Calculated properties

Calculations on [V(OH)(H2O)5]²⁺ in aqueous solution (six-coordinate octahedral, total spin 1) with ωB97M-V/SMD//B3LYP-D4 with no outer waters yield a bond order between vanadium and coordinated OH⁻ from Wiberg analysis of 0.94, a lowest V–OH2 Wiberg bond index of 0.23 and a max. WBI(V–OH2) of 0.35.